Li₂MgSnSe₄ (space group P2/m, No. 10) by DFT-r2SCAN → lattice constant a 6.701 Å, lattice constant b 3.887 Å, lattice constant c 6.822 Å, density 4.672 g/cm³, mean distance to the nearest neighbour 2.706 Å, β of the conventional cell 109.0 ° [experiment: Li2MgSnSe4 (orthorhombic): density = 3.867 g/cm³ (calculated from X-ray cell)]